Calculated properties

Crystal & System & Functional & Remark & Lower bound on the orders of magnitude by which uptake is faster on Ru(0001) than on SiOCH at 150 °C & Lower bound on the orders of magnitude by which uptake is faster on Ru(0001) than on SiOCH at 250 °C & Lower bound on the orders of magnitude by which uptake is faster on Ru(0001) than on SiOCH at 350 °C & Upper bound on log10 of the uptake-rate ratio, Ru(0001) to SiOCH, at 150 °C & Upper bound on log10 of the uptake-rate ratio, Ru(0001) to SiOCH, at 250 °C & Upper bound on log10 of the uptake-rate ratio, Ru(0001) to SiOCH, at 350 °C \\
\hline
bare Ru(0001) vs. methylated a-SiO₂ as a SiOCH model (2.8 nm⁻² Si-CH₃, 1.4 nm⁻² OH) & initial uptake of (1,3-cyclohexadiene)(p-cymene)ruthenium after the inhibitor acetylacetone (enol) (100 Pa; a layer with a one-molecule gap in each cell wherever it stays), under 10 Pa of precursor & transition-state theory on rev-vdW-DF2//r2SCAN+rVV10 (no better than guessing on published processes) & this method missed its lab check on sticking probabilities; first steps on ideal surfaces, not a film's selectivity; one patch of a glass that a learned potential made; the limits are for a further step that takes 1 s or no time; the slab may have a lower form; this approach missed its lab check on selectivity; uptake on Ru(0001) is rough; uptake on SiOCH may be too low & 4.0 & 3.3 & 2.8 & 10.3 & 10.9 & 11.3 \\